Simulation summary

Q: What does DFT (r2SCAN) give for YNi4B (space group P6/mmm) (-0.5% biaxial strain in the (0001) plane)?
A: The cell parameter a is 4.925 Å, the c-axis lattice parameter is 6.905 Å, the ρ_calc is 7.657 g cm⁻³, the avg. NN distance rNN is 2.234 Å, the smallest first-neighbour distance of boron is 2.025 Å and the longest B bond length in the first coordination shell is 2.025 Å.

Q: What does DFT (r2SCAN) give for RuBiO3 (space group Pm-3m, cubic) (constrained to the CrBiO3 lattice)?
A: The mean density of states in a window of roughly ±0.4 eV centred on EF is 0.734 states/eV per atom.

Q: What does DFT (r2SCAN) give for Pd6AuCu (space group P4/mmm, tetragonal) (under uniaxial strain of -2.4% in the [001] direction)?
A: The cell parameter a is 3.947 Å, the c-axis lattice parameter is 7.595 Å, the ρ_calc is 12.62 g cm⁻³, the avg. NN distance rNN is 2.709 Å, the smallest first-neighbour distance of copper is 2.682 Å and the longest Cu bond length in the first coordination shell is 2.791 Å.

Q: What does LAK give for In2NP (space group P3m1, trigonal) (ordered, space group P3m1, 12% unlike pairs) (remark: doubtful: it includes the strain energy of another functional's geometry)?
A: The relative energy vs. the P3m1 ordering with 25% heteroatomic pairs is -10.46 meV per atom.

Q: What does DFT (LDA) give for InAl2As3 (space group Imm2, orthorhombic) (under uniaxial strain of +1% in the [001] direction)?
A: The calculated band-gap energy is 1.07 eV.

Task: estimate the DFT (PBEsol) result for V4W3 (space group I4/mmm, tetragonal) (+1.2% shear deformation between [110] and [001]).
Answer: mean density of states in a window of roughly ±0.2 eV centred on EF 0.999 states/eV per atom, strain energy 0.098 meV per atom and shear stress component 0.269 GPa

Q: What does DFT (PBEsol) give for CdFeC2O6 (space group R-3, rhombohedral)?
A: The total magnetic moment per atom is 0.40 μB/atom.

Task: estimate the PBEsol+U result for CuWO3F2 (space group P21/m, monoclinic) (at 16 GPa).
Answer: maximum spin magnetic moment on a single atom 0.751 μ_B

Q: What does r²SCAN+rVV10 give for SnReSSe3 (space group Pm, monoclinic)?
A: The mean density of states in a window of roughly ±0.2 eV centred on EF is 0.456 states/eV per atom and the spin polarisation of the electronic states near the Fermi level is 8.46 %.

Q: What does DFT (r2SCAN) give for MgTaCo4Ga2 (space group P4/mmm, tetragonal)?
A: The average volume per atom is 12.5 Å3/atom.

Task: estimate the DFT (r2SCAN) result for VCo4Ga3 (space group P4/mmm, tetragonal) (remark: doubtful).
Answer: total magnetic moment per atom 0.39 μB/atom

Task: estimate the hybrid DFT (HSE06) result for YZrSbO6 (space group P-31m, trigonal).
Answer: average volume per atom 13.4 Å3/atom